First-principles data

Ag substitutional at the Sn site of freestanding single-layer SnO by DFT-HSE06 (remark: the defect holds the carrier little better than the perfect sheet does; such values missed their lab check) -> E(-/2-) - E_VBM 4.11 eV, E_CBM - E(-/2-) -0.11 eV, charge-state transition energy E(-1/-2) on the absolute vacuum scale -1.99 eV
attack of aqueous OH⁻, accompanied by N(CH₃)₄⁺, that breaks the Ge–Ge bond of the Ge cluster model GeH₂(GeH₃)-GeH₃, 3 additional explicit water molecules, 1 M preassociated etchant, direct pathway without adduct formation by ωB97M-V/C-PCM//B3LYP-D4 (remark: this method missed its lab check; ωB97M-V's barriers for Ge and SiGe are far above those from measured etch rates) -> Gibbs free energy barrier at 25 °C (largest rise from the reactants or any preceding minimum) 94.0 kJ/mol, lg(k/s⁻¹) per bond from Eyring theory at 25 °C and c(preassociated etchant) = 1 mol/L -3.7
clean (100) surface of TiN, surface Ti atom (bonded to 5 N, and to O of the adsorbate; level with the adsorbate-free surface's top heavy atom; one of 2 alike) beside reacted tBuCOOH (split into C5H9O2 (on Ti) and H (on Ti)), adsorbed at a surface density of 0.86 × 10¹⁴ per cm² by r²SCAN ΔSCF on r²SCAN+rVV10 geometries (remark: its lab check passed, but had no case like this; other products may be lower) -> EB(Ti 2p3/2) − EB(substrate Ti 2p3/2) 0.41 eV, initial-state contribution to the substrate-referenced titanium 2p3/2 binding-energy shift 0.49 eV, Ti 2p3/2 final-state shift vs. the substrate line -0.08 eV
amorphous indium gallium zinc oxide with an atomic ratio of In:Ga:Zn = 1:2:1, In atom (neighbours O at 2.04, 2.13, 2.25 and 2.40 Å; H at 1.78 Å; nearest metal Ga at 3.05 Å; 1.78 Å from the defect) at interstitial H (charge -1; as H on metal; nearest metals In at 1.8 Å, In at 2.6 Å, In at 3.2 Å, In at 3.4 Å and Ga at 3.4 Å) by r²SCAN ΔSCF (remark: not checked against measurements; a learned potential made the glass; usually not the lowest form at this charge; without the cell's charged background, about 0.2 eV higher per unit of positive charge) -> core-electron binding energy shift ΔCEBE of In 3d from the In mean in the defect-free film 0.21 eV
gas-phase reaction AlMe2(NC4H8) → AlMe2 + NC4H8, NC4H8: pyrrolidino by CCSD(T)//PBE0-D3(BJ) (remark: not checked against measurements) -> bond dissociation energy at 298 K (as an enthalpy) 397.5 kJ/mol
gas-phase dissociative electron attachment e⁻ + PH(iPr) → P(iPr) + H⁻ by r²SCAN-D4//ωB97X-D3(BJ) (remark: not checked against measurements) -> minimum energy thermochemically required for the reaction at 0 K 2.51 eV
HfCl₄ adsorbed on α-cristobalite SiO₂(101) with 2.4 –OSi(CH3)3 and 2.4 –OH per nm², molecular adsorbate, areal density 0.61 nm⁻² by CCSD(T)-corrected RPA+rSE//r²SCAN+rVV10 (remark: not checked against measurements; distant slab atoms move, so it may depend on the cell's size; one of several forms of this termination) -> energy of adsorption, negative when adsorption is favorable -0.96 eV
the gas-phase dissociative electron attachment e⁻ + SnCl3(OH) → SnCl3 + OH⁻ by ωB97M-V//ωB97X-D3(BJ) (remark: not checked against measurements) -> minimum energy thermochemically required for the reaction at 0 K 1.89 eV
tetragonal GeO₂, As atom occupying an O lattice site by DD-RSH-CAM -> d_min(As–O), q = +5 1.77 Å, displacement of As from the lattice site in charge state +5 1.39 Å, d_min(As–O), q = +3 1.80 Å, displacement of As from the lattice site in charge state +3 1.19 Å, d_min(As–Ge), q = 0 2.18 Å, displacement of As from the lattice site in charge state 0 0.37 Å
Bi₆AgS₉ (C2/m), crystal structure from r2SCAN, cell edges b, a, c in order of increasing length by r²SCAN + spin-orbit coupling (remark: without dispersion, so weakly bound layers or chains may lie too far apart) -> average Fermi velocity 5.16 ×10⁵ m/s
reaction MoF₄Cl(g) + e⁻ → MoF₃Cl⁻(g) + F(g) by r²SCAN-D4//ωB97X-D3(BJ) (remark: not checked against measurements) -> minimum energy thermochemically required for the reaction at 0 K 1.94 eV
cyclo[CH₂CH₂CH₂CH₂CH₂] in the adsorbed state on the silicon-terminated (101̄1) facet of the hexagonal polymorph of MoSi₂ by detailed balance with unit sticking on optB88-vdW//rev-vdW-DF2 (remark: the same calculation in rev-vdW-DF2 missed its lab check on binding energies) -> log10(kd/s⁻¹) for desorption at 200 °C 10.6, log10(kd/s⁻¹) for desorption at 300 °C 11.4, log10(kd/s⁻¹) for desorption at 400 °C 12.0
(401) TB in β-Ga₂O₃ by DFT-PBEsol (remark: not checked against measurements) -> grain boundary energy 0.939 J m-2
Si, Fe in an interstitial position, charge +1, spin 3/2, about C3v symmetry, nucleus: Si with 4 Si at 2.33 to 2.35 Å, 4.8 Å from the atom with the most spin by r²SCAN on HSE06 geometries -> spin density integrated over the atom's Voronoi cell 0.032 electrons
ZnInGaO4 (R3m), vacancy on O's site, ordered model, (1 Zn + 3 In)-coordinated O site, charge +2, no free-carrier scattering, 1e20 defects/cm³, averaged over directions by HSE06 (partly with r²SCAN force constants) + T-matrix and Boltzmann transport (remark: the same calculation in r2SCAN missed its lab check on dopants that give free carriers; the defect's scattering is probably a little low; the real, disordered material conducts heat much less well; a lower structure may have been missed; this charge state may not be the stable one) -> phonon thermal conductivity at 300 K with mean free paths limited to 20 nm by boundary scattering 5.13 W m⁻¹ K⁻¹, phonon thermal conductivity at 300 K with mean free paths limited to 100 nm by boundary scattering 8.64 W m⁻¹ K⁻¹, phonon thermal conductivity at 300 K with mean free paths limited to 1000 nm by boundary scattering 14.3 W m⁻¹ K⁻¹
Σ9 (114)[1-10] symmetric tilt grain boundary in rock-salt MgO by DFT-r2SCAN -> nearest-neighbor Mg-Mg distance 2.78 Å, shortest magnesium-oxygen distance 1.86 Å, nearest-neighbor O-O distance 2.82 Å
Ru_ML/Ta(110) (pseudomorphic) by r²SCAN+rVV10 (remark: the slab's magnetism may be an artefact; the clean slab's structure differs between functionals; the added element's arrangement is assumed) -> work function Φ 4.37 eV
4H-SiC (P6₃mc), Ca atom occupying a C lattice site, site 2b, first coordination shell 4 × Si, average site–Si distance 1.88 Å by r²SCAN with HSE06 band edges (remark: a further charge may be stable; a charge may not be stable) -> lowest stable net charge -2 e
gaseous TiCp2Cl⁺, cation of: chlorobis(cyclopentadienyl)titanium by ωB97M-V//ωB97X-D3(BJ) -> spin degeneracy of the electronic ground state 1
ligand-exchange equilibrium [Si(C₂H₄NO₂)(OH)₄]⁻ + C₂H₅NO₂ ⇌ [Si(C₂H₄NO₂)₂(OH)₃]⁻ + H₂O in water, ligand, in any protonation state: glycinate by PBE0-D3(BJ)/SMD//B3LYP-D4 with 12 explicit outer waters (remark: not checked against measurements, and ωB97M-V/SMD's mean absolute error on binding constants is 1.8 log units) -> log Keq at 25 °C -5.2
gas-phase reaction e + Mn(CO)₃ → CO⁺ + Mn(CO)₂ + 2e by PBE0-D3(BJ)//ωB97X-D3(BJ) (remark: not checked against measurements) -> minimum energy thermochemically required for the reaction at 0 K 14.93 eV
gas-phase dissociative attachment (e + Rh(CO)(PF₃) → CO + Rh(PF₃)⁻) by CCSD(T)//ωB97X-D3(BJ) (remark: not checked against measurements; some of this molecule's thresholds have a large triples correction) -> minimum energy thermochemically required for the reaction at 0 K -0.08 eV
non-crystalline In₂O₃, O atom (neighbours In at 2.17 Å (which has 5 O), In at 2.22 Å (5 O), In at 2.28 Å (4 O), In at 2.32 Å (6 O); 3.64 Å from the defect) at an O vacancy (charge 0; the missing O was bonded to 3 In; nearest metals In at 1.5 Å, In at 1.8 Å, In at 3.0 Å, In at 3.6 Å and In at 3.7 Å), spectral broadening 1 eV, measured ZnO peak used as the energy calibration standard by r²SCAN with a full core hole (remark: such values missed their lab check; a learned potential made the glass) -> oxygen K-edge XAS onset (0.25 Mb cross-section threshold) 531.49 eV, center of gravity of the O K-edge absorption from 528 to 548 eV 537.64 eV, location of the 1st of 2 maxima in the O K-edge absorption cross-section 533.4 eV, O K-edge XAS peak position (peak 2 of 2) 537.0 eV
h-BN (P6₃/mmc), complex formed by H in an interstitial position and H in an interstitial position, at the measured lattice, charge +1, spin 1/2, about Cs symmetry, nucleus: N with 3 B at 1.44 to 1.46 Å, 2.16 Å from the atom with the most spin, mean of 2 alike by DD-PBE0 on HSE06 geometries (remark: this charge is never the stable one) -> a_iso(¹⁴N) 11.4 MHz, nitrogen-14 anisotropic hyperfine parameter (A∥ − a)/2 8.13 MHz, ¹⁴N nuclear quadrupole coupling constant 0.78 MHz, spin density integrated over the atom's Voronoi cell 0.147 electrons